Formula  Symmetry  System  Theory  Remark  Result
(0 0 1)-oriented Ge1 Mo1 O2 surface  P-1, no. 2  -  r2SCAN  -  surface formation energy 0.50 J/m^2
Co1 Sc1 Si1  Pnma, no. 62  -  PBEsol  -  ΔHf -0.91 eV atom⁻¹
As2 Ba1 O8 Ti1  C2/m, no. 12  -  derived from HSE06, and from the study of self-trapping (r2SCAN, with the carrier's self-interaction removed), with any spin-orbit correction  -  calculated Eg (incl. any SOC shift) − STH level depth 2.14 eV
Lu7Y8WO20(O2)6  P1  (03-2) surface  r2SCAN  may be polar  surface formation energy 0.91 J/m^2
Al2 In1 Sb3  Cc, no. 9  -  r2SCAN+rVV10  -  mass density 4.80 g cm⁻³; energy relative to competing phases 1 meV atom⁻¹; atomisation energy per atom 3.31 eV atom⁻¹
As3 Ca2 Ge2 P1  C2, no. 5  -  HSE06  -  calculated band gap 1.20 eV
(11-20)-oriented Si19 Te8 surface  R3c, no. 161  -  r2SCAN  perhaps lowered by a distortion  surface formation energy 0.82 J/m^2
MnP-type nickel monosilicide  -  -  r2SCAN  -  square root of the Fermi-surface average of v_F² 7.44 10⁵ m/s; a-axis plasma frequency 5.71 eV; plasma frequency along the b axis 5.49 eV; plasma energy along the c direction 5.06 eV
Ag8 In3  P21/m, no. 11  -  r2SCAN  -  bulk modulus B 90 GPa
As2 Cu4 K1  R-3m, no. 166  -  r2SCAN  -  mass density 5.90 g cm⁻³; energy relative to competing phases -15 meV atom⁻¹; atomisation energy per atom 3.39 eV atom⁻¹; electronic DOS g(EF) 0.28 per eV per atom
(0 1 0)-oriented Hf1 N2 Zn1 surface  Pna21, no. 33  -  r2SCAN  -  surface formation energy 1.80 J/m^2
Mn2GeSe4 olivine  -  -  r2SCAN+rVV10  -  net spin moment 0.00 μ_B/atom
In3 Zn1 Zr2  Cmmm, no. 65  -  r2SCAN  -  bulk modulus B 95 GPa
Ca3La2Zr3S12  P-62m  no spin  r2SCAN  -  volume 22.9 Å³/atom
Ho2 S2 Te1  Immm, no. 71  -  HSE06  4f levels left out  calculated band gap 2.53 eV
MoB3  R-3m  -  a learned potential, quasi-harmonic to first order, on a structure that the potential relaxed and DFT didn't  -  mean linear thermal expansivity at room temperature calculated with a machine-learned force field (MLFF) 4.1 ppm/K; MLIP-predicted mean CLTE, 300 K to 1000 K 5.8 ppm/K; MLIP-predicted mode-averaged Gruneisen parameter at room temperature 1.25; thermal pressure coefficient at room temperature from a machine-learning potential 3.31 MPa/K; lattice thermal expansion coefficient (1/a)(da/dT) at room temperature with an ML potential 3.3 ppm/K; linear thermal expansion coefficient along the b axis at room temperature from a machine-learned potential 3.3 ppm/K
Se7 Te1 Zn8  F-43m, no. 216  -  r2SCAN  -  calculated band gap 1.60 eV
Li3NbO4  I-43m  -  r2SCAN  -  minimum anti-site pair energy 2.24 eV
Bi3 Ga1 Sn1 Zn1  Imm2, no. 44  -  r2SCAN+rVV10  -  mass density 7.31 g cm⁻³; energy relative to competing phases 76 meV atom⁻¹; atomisation energy per atom 2.56 eV atom⁻¹; electronic DOS g(EF) 0.09 per eV per atom
Cu3 P1 S2 Se2  Pmn21, no. 31  -  HSE06  -  calculated minimum direct band gap 1.79 eV; mass density 4.81 g cm⁻³; energy relative to competing phases 20 meV atom⁻¹
C2 Cr1 Ti1  R-3m, no. 166  -  PBEsol  -  bulk modulus B 311 GPa
(1 1 1)-oriented B2 Fe3 surface  P4/mbm, no. 127  -  r2SCAN  -  surface formation energy 2.89 J/m^2
Fe1 O8 W2 Y1  P-1, no. 2  -  r2SCAN+U  -  volume 11.8 Å³/atom
(01-15)-oriented C2 Nb2 Ti1 surface  R-3m, no. 166  -  r2SCAN  on (01−15), with the saddle 0.66 eV below the gas  H2O dissociation barrier starting from the gas-phase molecule at the r2SCAN level 0.00 eV